Calculations on the tetragonal SrTiO3(001) surface with SrO termination, bare to begin with, plus 2.5 adsorbed HBr per nm² (A = 1.21 nm² per surface cell) with r²SCAN+rVV10 yield a valence band edge of the top half of the slab, referenced to the vacuum level of -7.09 eV and a conduction band minimum of the slab's upper half relative to vacuum of -4.58 eV.